First-principles data

orthorhombic Mg₂Cu in Fddd, #70, a < b < c by r2SCAN + Boltzmann transport (remark: this method missed its lab check) => electrical resistivity due to phonon scattering at 373 K, current along a 6.81 μΩ·cm, electrical resistivity due to phonon scattering at 373 K, current along b 8.58 μΩ·cm, ρph along the c axis at 373 K 9.54 μΩ·cm, directionally averaged electron-phonon resistivity at 373 K 8.15 μΩ·cm